Formula  Space group  Method  Result
CdZn2S3  P3m1  SevenNet-l3i5 (machine-learned potential)  polycrystalline shear modulus in the Voigt-Reuss-Hill approximation 22.50 GPa; Hill Young's modulus EH 60.36 GPa; second-order elastic constant C11 97.06 GPa; second-order elastic constant C12 46.19 GPa; second-order elastic constant C13 42.46 GPa; second-order elastic constant C33 115.9 GPa
Nb2CSi  Pmc21  RPBE  N(E) within ~0.2 eV of EF 0.384 states/eV per atom